DFT results

| Crystal | Symmetry | Method | Remark | Result |
|---|---|---|---|---|
| barium strontium technetium oxide BaSr2Tc2O7 | I4/mmm | HSE | - | calculated Eg 3.0 eV |
| (11-26) Ba2Sb2Te3 surface | R-3m | r²SCAN+rVV10 | perhaps lowered by a distortion | γ_surf 0.5 J m-2 |